non-crystalline In–Ga–Zn oxide with [In]:[Ga]:[Zn] = 3:1:2, O atom (bonded to 1 Ga and 3 Zn; 2.72 Å from the defect) at interstitial H (charge -1; as H on metal; nearest metals In at 1.7 Å, Zn at 2.4 Å, Zn at 2.4 Å, Zn at 2.5 Å and In at 2.8 Å) / r2SCAN (remark: such values missed their lab check; a learned potential made the glass; usually not the lowest form at this charge) / ¹⁷O quadrupolar coupling constant C_Q -1.89 MHz / EFG asymmetry parameter η 0.58
amorphous InZnO_x (In/Zn = 1/5), O atom (bonded to 3 In and 1 Zn; 2.98 Å from the defect) at an O vacancy holding one H (charge +1; as H on metal; the missing O was bonded to 1 In and 3 Zn; nearest metals Zn at 1.9 Å, Zn at 2.0 Å, In at 2.4 Å, Zn at 2.8 Å and Zn at 3.1 Å) / LAK on r2SCAN geometries (remark: such values missed their lab check; a learned potential made the glass) / ¹⁷O quadrupolar coupling constant C_Q 2.92 MHz
non-crystalline In–Ga–Zn oxide with [In]:[Ga]:[Zn] = 1:1:2, O atom (bonded to 1 In, 1 Ga and 1 Zn at 1.84 to 2.17 Å) (the higher in coupling of 2 such), defect-free, melt-quenched sample 1 / r2SCAN (remark: such values missed their lab check; a learned potential made the glass) / ¹⁷O quadrupolar coupling constant C_Q 5.91 MHz / EFG asymmetry parameter η 0.73
reduced-density amorphous InGaZnO₄ (ρ = 5.24 g cm⁻³), O atom (bonded to 2 Ga and 1 Zn; 2.46 Å from the defect) at an O vacancy (charge +2; the missing O was bonded to 1 In and 2 Zn; nearest metals Zn at 2.2 Å, In at 2.4 Å, Zn at 3.0 Å, Ga at 3.1 Å and Ga at 3.2 Å) / HSE06 on r2SCAN geometries (remark: such values missed their lab check; a learned potential made the glass) / ¹⁷O quadrupolar coupling constant C_Q 4.12 MHz
non-crystalline In–Ga–Zn oxide with [In]:[Ga]:[Zn] = 1:3:2, O atom (bonded to 1 In, 1 Ga and 2 Zn; 3.84 Å from the defect) at interstitial H (charge +1; as a hydroxyl; nearest metals Ga at 2.3 Å, Zn at 2.7 Å, In at 2.7 Å, Ga at 2.9 Å and In at 2.9 Å) / HSE06 on r2SCAN geometries (remark: such values missed their lab check; a learned potential made the glass) / ¹⁷O quadrupolar coupling constant C_Q 0.84 MHz
amorphous form of In₂O₃, O atom (bonded to 3 In; 3.35 Å from the defect) at an O vacancy holding one H (charge +1; as H on metal; the missing O was bonded to 4 In; nearest metals In at 2.2 Å, In at 2.2 Å, In at 2.4 Å, In at 2.6 Å and In at 3.6 Å) / HSE06 on r2SCAN geometries (remark: such values missed their lab check; a learned potential made the glass; includes a lasting rearrangement of the glass) / ¹⁷O quadrupolar coupling constant C_Q 4.04 MHz
non-crystalline In–Ga–Zn oxide with [In]:[Ga]:[Zn] = 3:1:1, O atom (bonded to 4 In; 3.22 Å from the defect) at an O vacancy holding two H (charge +2; as one H on metal and a hydroxyl; the missing O was bonded to 3 In; nearest metals In at 1.8 Å, In at 2.5 Å, In at 2.7 Å, Zn at 3.3 Å and In at 3.5 Å) / r2SCAN (remark: such values missed their lab check; a learned potential made the glass) / ¹⁷O quadrupolar coupling constant C_Q -2.05 MHz / EFG asymmetry parameter η 0.46
non-crystalline In–Ga–Zn oxide with [In]:[Ga]:[Zn] = 1:3:6, O atom (bonded to 1 Ga and 3 Zn; 3.67 Å from the defect) at an O vacancy (charge 0; the missing O was bonded to 1 Ga and 3 Zn; nearest metals Zn at 2.1 Å, Zn at 2.1 Å, Zn at 2.5 Å, Ga at 2.6 Å and Ga at 3.1 Å) / r2SCAN (remark: such values missed their lab check; a learned potential made the glass) / ¹⁷O quadrupolar coupling constant C_Q 2.81 MHz / EFG asymmetry parameter η 0.73
amorphous Ga-Zn oxide (Ga:Zn = 2:1), O atom (bonded to 2 Ga and 2 Zn at 1.89 to 2.07 Å), defect-free, quenched sample 1 / HSE06 on r2SCAN geometries (remark: such values missed their lab check; a learned potential made the glass) / ¹⁷O quadrupolar coupling constant C_Q 3.43 MHz
amorphous InGaO_x (In/Ga = 1/1), O atom (bonded to 1 In and 2 Ga; 3.64 Å from the defect) at an O vacancy holding one H (charge +1; as H on metal; the missing O was bonded to 4 In; nearest metals In at 2.2 Å, In at 2.3 Å, In at 2.4 Å, In at 2.5 Å and In at 3.7 Å) / LAK on r2SCAN geometries (remark: such values missed their lab check; a learned potential made the glass) / ¹⁷O quadrupolar coupling constant C_Q 4.18 MHz
non-crystalline In–Ga–Zn oxide with [In]:[Ga]:[Zn] = 1:2:1, O atom (neighbours Ga at 1.87 Å (which has 4 O), In at 2.11 Å (5 O), In at 2.22 Å (6 O), In at 2.58 Å (4 O); 2.07 Å from the defect) at an O vacancy (charge 0; the missing O was bonded to 3 In and 1 Ga; nearest metals In at 1.3 Å, Ga at 2.0 Å, In at 2.4 Å, In at 2.5 Å and Zn at 3.1 Å) / r2SCAN (remark: such values missed their lab check; a learned potential made the glass) / ¹⁷O quadrupolar coupling constant C_Q 4.51 MHz / EFG asymmetry parameter η 0.38
non-crystalline In–Ga–Zn oxide with [In]:[Ga]:[Zn] = 4:1:1, O atom (bonded to 2 In and 2 Ga; 3.11 Å from the defect) at an O vacancy (charge 0; the missing O was bonded to 2 In and 2 Ga; nearest metals Ga at 1.5 Å, Ga at 1.7 Å, In at 2.3 Å, In at 2.4 Å and Ga at 3.4 Å) / LAK on r2SCAN geometries (remark: such values missed their lab check; a learned potential made the glass; the structure isn't a minimum in HSE06) / ¹⁷O quadrupolar coupling constant C_Q 1.61 MHz
non-crystalline In–Ga–Zn oxide with [In]:[Ga]:[Zn] = 2:1:3, O atom (bonded to 1 In, 1 Ga and 1 Zn; 3.24 Å from the defect) at an O vacancy holding one H (charge +1; as H on metal; the missing O was bonded to 2 In, 1 Ga and 1 Zn; nearest metals In at 2.1 Å, In at 2.3 Å, Ga at 2.3 Å, Zn at 3.0 Å and Zn at 3.4 Å) / r2SCAN (remark: such values missed their lab check; a learned potential made the glass) / ¹⁷O quadrupolar coupling constant C_Q 4.46 MHz / EFG asymmetry parameter η 0.82
amorphous GaZnO_x (Ga/Zn = 5/1), O atom (bonded to 3 Ga; 2.84 Å from the defect) at an O vacancy holding two H (charge 0; as two H on metals; the missing O was bonded to 2 Ga and 2 Zn; nearest metals Zn at 1.8 Å, Ga at 2.0 Å, Ga at 2.1 Å, Zn at 2.3 Å and Ga at 3.3 Å) / LAK on r2SCAN geometries (remark: such values missed their lab check; a learned potential made the glass) / ¹⁷O quadrupolar coupling constant C_Q -4.84 MHz
amorphous GaZnO_x (Ga/Zn = 1/1), O atom (bonded to 1 Ga and 2 Zn at 1.84 to 2.03 Å), defect-free, melt-quenched sample 1 / r2SCAN (remark: such values missed their lab check; a learned potential made the glass) / ¹⁷O quadrupolar coupling constant C_Q 3.68 MHz / EFG asymmetry parameter η 0.18
amorphous In-Ga-Zn oxide (In:Ga:Zn = 5:1:3), O atom (bonded to 4 In; 3.73 Å from the defect) at an O vacancy holding one H (charge +1; as H on metal; the missing O was bonded to 1 Ga and 2 Zn; nearest metals Ga at 1.9 Å, Zn at 2.0 Å, Zn at 2.3 Å, In at 3.0 Å and Ga at 3.4 Å) / HSE06 on r2SCAN geometries (remark: such values missed their lab check; a learned potential made the glass) / ¹⁷O quadrupolar coupling constant C_Q -1.65 MHz
non-crystalline In–Ga–Zn oxide with [In]:[Ga]:[Zn] = 2:2:1, O atom (bonded to 3 In and 1 Ga; 2.75 Å from the defect) at interstitial H (charge -1; as H on metal; nearest metals In at 1.9 Å, In at 2.0 Å, Ga at 2.6 Å, Ga at 3.1 Å and In at 3.1 Å) / LAK on r2SCAN geometries (remark: such values missed their lab check; a learned potential made the glass; usually not the lowest form at this charge; the sign means little, as η is near 1) / ¹⁷O quadrupolar coupling constant C_Q -2.52 MHz
amorphous InZnO_x (In/Zn = 2/1), O atom (bonded to 3 In and 1 Zn; to 2 In and 1 Zn without the defect; 2.87 Å from the defect) at an O vacancy (charge +2; the missing O was bonded to 3 In and 1 Zn; nearest metals Zn at 1.9 Å, In at 2.1 Å, In at 2.4 Å, In at 2.9 Å and In at 3.3 Å) / r2SCAN (remark: such values missed their lab check; a learned potential made the glass; includes a lasting rearrangement of the glass; the sign means little, as η is near 1) / ¹⁷O quadrupolar coupling constant C_Q -2.02 MHz / EFG asymmetry parameter η 0.99
non-crystalline In–Ga–Zn oxide with [In]:[Ga]:[Zn] = 2:1:1, O atom (bonded to 3 In and 1 Ga; 3.65 Å from the defect) at interstitial H (charge +1; as a hydroxyl; nearest metals In at 2.7 Å, In at 2.7 Å, In at 2.8 Å, In at 3.2 Å and Ga at 3.4 Å) / LAK on r2SCAN geometries (remark: such values missed their lab check; a learned potential made the glass) / ¹⁷O quadrupolar coupling constant C_Q 1.93 MHz
non-crystalline In–Ga–Zn oxide with [In]:[Ga]:[Zn] = 2:1:2, O atom (bonded to 3 In and 1 Ga; 3.97 Å from the defect) at interstitial H (charge +1; as a hydroxyl; nearest metals Zn at 2.4 Å, In at 2.5 Å, Ga at 2.5 Å, Ga at 2.5 Å and Zn at 2.6 Å) / HSE06 on r2SCAN geometries (remark: such values missed their lab check; a learned potential made the glass) / ¹⁷O quadrupolar coupling constant C_Q 2.89 MHz
amorphous InGaO_x (In/Ga = 1/2), O atom (bonded to 3 Ga; 3.43 Å from the defect) at interstitial H (charge -1; as a hydroxyl; nearest metals Ga at 2.4 Å, In at 2.5 Å, In at 2.8 Å, Ga at 2.9 Å and Ga at 3.0 Å) / r2SCAN (remark: such values missed their lab check; a learned potential made the glass; it may ionize in a larger cell; metals trap two of the electrons, and in HSE06 such forms are almost never as stable as charge +1) / ¹⁷O quadrupolar coupling constant C_Q 4.31 MHz / EFG asymmetry parameter η 0.35
non-crystalline In–Ga–Zn oxide with [In]:[Ga]:[Zn] = 1:1:4, O atom (bonded to 1 Ga and 3 Zn; 2.84 Å from the defect) at interstitial H (charge -1; as a hydroxyl; nearest metals Zn at 2.2 Å, Zn at 2.7 Å, In at 2.7 Å, Zn at 2.7 Å and Zn at 2.8 Å) / r2SCAN (remark: such values missed their lab check; a learned potential made the glass; it may ionize in a larger cell; metals trap two of the electrons, and in HSE06 such forms are almost never as stable as charge +1) / ¹⁷O quadrupolar coupling constant C_Q -3.26 MHz / EFG asymmetry parameter η 0.20
amorphous In-Ga-Zn oxide (In:Ga:Zn = 10:1:1), O atom (bonded to 3 In at 2.05 to 2.21 Å), defect-free, quenched sample 3 / HSE06 on r2SCAN geometries (remark: such values missed their lab check; a learned potential made the glass) / ¹⁷O quadrupolar coupling constant C_Q 6.03 MHz
amorphous InGaO_x (In/Ga = 1/5), O atom (bonded to 1 In and 2 Ga; 3.32 Å from the defect) at an O vacancy (charge 0; the missing O was bonded to 3 Ga; nearest metals Ga at 1.5 Å, Ga at 1.8 Å, Ga at 2.1 Å, Ga at 3.2 Å and Ga at 3.5 Å) / HSE06 on r2SCAN geometries (remark: such values missed their lab check; a learned potential made the glass) / ¹⁷O quadrupolar coupling constant C_Q 4.89 MHz